Mn3Pd7 (No. 12) by PBEsol (remark: not the ground state) → min. internuclear distance 2.632 Å
La2Y4Sn3O2 (No. 139) by r2SCAN+rVV10 → ΔE_f -1.79 eV/atom
B2 cobalt monoaluminide, nickel incorporated on the cobalt sublattice, 1 of 16 replaced by MACE-MPA-0 (machine-learned potential) → substitutional energy -0.02 eV
TaAg5Pt3 (No. 44) by TM (remark: doubtful: the cell and its end members may not have kept one structure) → ΔE_mix vs. I4/mmm TaPt8 and I4/mmm TaAg8 -73.17 meV atom⁻¹
ordered Al0.75In0.25P0.25As0.25Sb0.5 (No. 38) by PBEsol → volume per atom 26.5 Å³/atom
MoIr, (110)-cut slab, thickness ≈ 10 Å, indexed as {100} in the underlying cubic cell, Cu substituted for the outermost Ir by vdW-DF-cx → average DOS within approximately ±0.2 eV of the Fermi level 0.959 states/eV per atom
BaLaFeO4 (No. 107), (100) slab, 7.5 Å slab by HSE06 → conduction band minimum below the vacuum level 2.02 eV
CaSn2Se3 (No. 12) by PBEsol+SOC (remark: doubtful) → electron band mass 0.17 m_e